At the MACE-MPA-0 (machine-learned potential) level, the tetragonal Fe2Co3(001) surface (I4/mmm) (21.2 Å thick film) shows a surface energy γ of 2.50 J/m2. According to LAK, the orthorhombic GeSiO4(010) surface (Cmmm) (12.3 Å thick film) (remark: doubtful: it includes the strain energy of another functional's geometry) has a surface energy γ of 1.26 J/m2. According to PBE, the rhombohedral Li2MgAg4Zn(10-10) surface (R-3m) (5.3 Å thick film) has a surface energy γ of 0.80 J/m2. At the PET-MAD-S 1.6 (machine-learned potential) level, the cubic Mg3Sc(111) surface (Pm-3m) (7.8 Å thick film) shows a surface energy γ of 0.93 J/m2. At the PBE level, the wurtzite magnesium oxide(10-10) surface (11.4 Å thick film) (remark: doubtful: it includes the strain energy of another functional's geometry) shows a surface energy γ of 1.43 J/m2. In experiments on MgO (phase not stated), the surface energy is 1.2 J/m² (single crystal, 77 K, approximate mean effective surface energy to initiate cleavage, pre-cracked and tested at -196 C, double-cantilever beam cleavage). According to MACE-MPA-0 (machine-learned potential), the monoclinic MnFe6(001) surface (C2/m) (7.2 Å thick film) has a surface energy γ of 2.79 J/m2. According to PBE, the trigonal Ir3CuCo2Al6(10-10) surface (P-3m1) (10.9 Å thick film) has a surface energy γ of 2.05 J/m2. At the PBEsol level, the tetragonal Ga3AsSb2(100) surface (I-4m2) (6.3 Å thick film) shows a surface energy γ of 0.61 J/m2. According to LDA, the (001) surface of FeB-type TiSi (Pnma) (9.8 Å film) has a surface energy γ of 2.85 J/m2. According to SevenNet-l3i5 (machine-learned potential), the rhombohedral InGaO3(10-11) surface (R-3) (8.6 Å thick film) has a surface energy γ of 1.39 J/m2. According to PBE, the WC-type tantalum nitride(11-20) surface (10.2 Å thick film) (remark: doubtful: it includes the strain energy of another functional's geometry) has a surface energy γ of 3.17 J/m2. At the r2SCAN level, the Heusler VMn2Al(110) surface (Fm-3m) (4.1 Å thick film) (remark: doubtful: it includes the strain energy of another functional's geometry) shows a surface energy γ of 2.07 J/m2. According to EAM (force field), the (10-10) surface of hcp Al (P63/mmc) (12.4 Å film) has a surface energy γ of 0.69 J/m2. In experiments on Al (fcc, Fm-3m), the mean surface energy is 1.085 J/m² (polycrystal). At the r2SCAN level, the (11-20) facet of hexagonal LiNbO2 (lithium niobite) (P63/mmc) (5.8 Å thick film) (remark: doubtful: it includes the strain energy of another functional's geometry) shows a surface energy γ of 2.38 J/m2. According to PET-OMat-S (machine-learned potential), the (100) surface of RuIr2Si6 (I4/mmm) (5.9 Å film) has a surface energy γ of 1.26 J/m2. According to MACE-MPA-0 (machine-learned potential), the trigonal Pd3CuSn4(10-10) surface (P-3m1) (3.6 Å thick film) has a surface energy γ of 0.68 J/m2.